Crystal	System	Theory	Remark	Fermi contact term for ⁶⁹Ga [MHz]	Anisotropic part (A∥ − a_iso)/2 of the ⁶⁹Ga hyperfine interaction [MHz]
β-Ga2O3	Li_Ga-Ti_Ga, charge +2, spin 3/2, on the Ga site with 4 O at a mean 1.84 Å and the Ga site with 6 O at a mean 2.00 Å, about Cs symmetry, nucleus: Ga with 6 O at 1.93 to 2.05 Å, 2.03 Å from the atom with the most spin, mean of 2 alike	DD-PBE0 on HSE06 geometries	the ground state is unsure; the isotropic part lacks core polarization	-20.6	-0.24